First-principles data

crystal & space group & theory & remark & result \\
\hline
Y4Cu3Ga & R-3m, no. 166 & r2SCAN & metallic, and in good metals electrons carry most of the heat & bulk over shear modulus 2.16; longitudinal sound speed 4.44 km/s; transverse sound speed 2.38 km/s; mean sound speed 2.65 km/s; Debye temperature 285 K; minimum lattice thermal conductivity 0.67 W/(m K) \\
Ca2AgAu3Sn4 & P-4m2, no. 115 & r2SCAN & - & interband ε2 (3 eV) 14; interband ε2 (5 eV) 5.9 \\
ZnNiPuO6 & C2/c, no. 15 & r2SCAN+U & - & mean electron effective mass 11.00 electron masses \\
Na2TlPuI6 & R3, no. 146 & r2SCAN+rVV10 & - & electron density of states mass 12 m_e; effective density of conduction states at 300 K 1.1e+21 per cm³; distance to the next conduction band of its spin 0.00 eV; distance to the conduction bottom of the other spin 1.72 eV; hole density of states mass 19 m_e; effective density of valence states at 300 K 2.1e+21 per cm³ \\